We ran DFT (PBEsol) on Fe4N3 (I4/mmm) (ferromagnetic configuration) and found that its magnetic moment is 1.1 Bohr magnetons per atom.